DFT results

## WMo2S5Te [P3m1]
rVV10 results
single-crystal elastic constant C44: 15.24 GPa
Hill-averaged Poisson ratio: 0.238

## Ta5Pt2 [I4/mmm]
EAM (force field) results
remark: doubtful: it relaxed to a cell whose proportions differ from the given one's by over 8%
single-crystal elastic constant C44: 79.46 GPa
Hill-averaged Poisson ratio: 0.367
polycrystalline longitudinal elastic wave velocity vl: 3.906 km/s
transverse wave speed cT in a polycrystalline solid: 1.790 km/s
Debye temperature from elastic constants: 231.2 K

## Cd3Hg2SeTe4 [I-4m2]
SG4 results
single-crystal elastic constant C44: 18.04 GPa
Hill-averaged Poisson ratio: 0.361
polycrystalline longitudinal elastic wave velocity vl: 3.007 km/s
transverse wave speed cT in a polycrystalline solid: 1.403 km/s
Debye temperature from elastic constants: 146.3 K

## Ga4P2AsSb [P3m1]
PET-OMat-S (machine-learned potential) results
single-crystal elastic constant C44: 29.45 GPa
Hill-averaged Poisson ratio: 0.261
empirically predicted hardness HV: 5.090 GPa
polycrystalline longitudinal elastic wave velocity vl: 4.711 km/s
transverse wave speed cT in a polycrystalline solid: 2.680 km/s
Debye temperature from elastic constants: 308.5 K

## BaAu2Te2 [P-3m1]
rev-vdW-DF2 results
single-crystal elastic constant C44: 7.27 GPa
Hill-averaged Poisson ratio: 0.341

## Zr2TiZn [P42/mmc]
PET-MAD-S 1.6 (machine-learned potential) results
single-crystal elastic constant C44: 32.69 GPa
Hill-averaged Poisson ratio: 0.310
polycrystalline longitudinal elastic wave velocity vl: 4.791 km/s
transverse wave speed cT in a polycrystalline solid: 2.514 km/s
Debye temperature from elastic constants: 312.3 K

## InGaSb2 [P3m1]
PET-MAD-S 1.6 (machine-learned potential) results
single-crystal elastic constant C44: 21.76 GPa
Hill-averaged Poisson ratio: 0.267
empirically predicted hardness HV: 3.697 GPa
polycrystalline longitudinal elastic wave velocity vl: 3.721 km/s
transverse wave speed cT in a polycrystalline solid: 2.099 km/s
Debye temperature from elastic constants: 219.0 K

## AgTl2AsTe2 [I-4m2]
PET-MAD-S 1.6 (machine-learned potential) results
single-crystal elastic constant C44: 17.13 GPa
Hill-averaged Poisson ratio: 0.374
polycrystalline longitudinal elastic wave velocity vl: 2.897 km/s
transverse wave speed cT in a polycrystalline solid: 1.300 km/s
Debye temperature from elastic constants: 135.2 K